Calculated properties

alpha-GaN, Cd(Ga)-Fe(Ga) complex, charge -1, spin 5/2, about Cs symmetry, nucleus: Ga with 4 N at 1.94 to 1.95 Å, 3.19 Å from the atom with the most spin, mean of 2 alike by PBEsol on HSE06 geometries => quadrupole coupling eQVzz/h of ⁶⁹Ga -2.29 MHz, net spin on the atom (in its Voronoi cell) 0.014 electrons